First-principles data

compound  space group  system  functional  remark  result
AlB₃As₄  R3m, no. 160  lattice parameters set to AlB₃P₄ values  GGA-PBEsol  -  lowest Γ-point phonon frequency excluding acoustic modes (imaginary reported as negative) 30.13 cm-1
half-Heusler ZrPdGe  F-43m  -  vdW-DF2  -  lowest Γ-point phonon frequency excluding acoustic modes (imaginary reported as negative) 163.1 cm-1
Pb₃SnSTe₃  R3m, no. 160  +1% [0001] uniaxial strain  HSE  -  lowest Γ-point phonon frequency excluding acoustic modes (imaginary reported as negative) 22.61 cm-1
PbSc₂RuO₆  R3, no. 146  (0001) in-plane biaxial strain of -1%  GGA-PBEsol  -  lowest Γ-point phonon frequency excluding acoustic modes (imaginary reported as negative) 74.63 cm-1
PdGaO₂  P6₃/mmc, no. 194  -  optPBE-vdW  -  lowest Γ-point phonon frequency excluding acoustic modes (imaginary reported as negative) 58.64 cm-1
Zr₆WPt  I4/mmm, no. 139  at 1.5 GPa  EAM (force field)  doubtful: it relaxed to a cell whose proportions differ from the given one's by over 8%  lowest Γ-point phonon frequency excluding acoustic modes (imaginary reported as negative) 38.80 cm-1
Y4AsP2Te  Cmmm  on the lattice of Sc4AsP2Te  MACE-MPA-0 (machine-learned potential)  -  lowest Γ-point phonon frequency excluding acoustic modes (imaginary reported as negative) 78.74 cm-1
HfSnTe₄  C2/m, no. 12  -  rVV10  -  lowest Γ-point phonon frequency excluding acoustic modes (imaginary reported as negative) 31.20 cm-1
RbAg3Te2  P-3m1  -  GGA-PBEsol  -  lowest Γ-point phonon frequency excluding acoustic modes (imaginary reported as negative) 38.58 cm-1; one-third of the trace of the high-frequency dielectric tensor 6.091; direction-averaged n(0) 2.468; ne − no -0.180
Al₅P₄As  I4̄m2, no. 119  at 2 GPa  r²SCAN  -  lowest Γ-point phonon frequency excluding acoustic modes (imaginary reported as negative) 93.62 cm-1; mean κ_lat (T = 300 K) 55.32 W m-1 K-1; phonon thermal conductivity perpendicular to the c-axis at room temperature 65.44 W m-1 K-1; κl,avg (300 K, no isotope scattering) 55.32 W m-1 K-1
Hf₂S₃Se  Pm, no. 6  -  r2SCAN+rVV10  -  lowest Γ-point phonon frequency excluding acoustic modes (imaginary reported as negative) 59.67 cm-1
Hf₂PtS₅Se  P3m1, no. 156  -1% [11̄00] uniaxial strain  r2SCAN+D3(BJ)  -  lowest Γ-point phonon frequency excluding acoustic modes (imaginary reported as negative) 20.87 cm-1
Mo₄S₃SeTe₄  P3m1, no. 156  (0001) in-plane biaxial strain of -1.6%  r2SCAN+rVV10  -  lowest Γ-point phonon frequency excluding acoustic modes (imaginary reported as negative) 15.97 cm-1
ScZr₂N₃  P3̄m1, no. 164  -  PET-MAD-S 1.6 (machine-learned potential)  -  lowest Γ-point phonon frequency excluding acoustic modes (imaginary reported as negative) 148.8 cm-1
In₄BiSb₃  I4mm, no. 107  -  r2SCAN+D3(BJ)  -  lowest Γ-point phonon frequency excluding acoustic modes (imaginary reported as negative) 34.19 cm-1
PtZn2Al  Pmmn  -  PET-OMAD-S (machine-learned potential)  -  lowest Γ-point phonon frequency excluding acoustic modes (imaginary reported as negative) 77.09 cm-1